MgMnGe3O8 (space group P63mc), (11-20) surface
functional: r²SCAN+U
surface energy γ: 1.06 J/m2

CdCaSeS(11-20) slab (space group R3m, no. 160)
functional: r²SCAN+rVV10
surface energy γ: 0.89 J/m2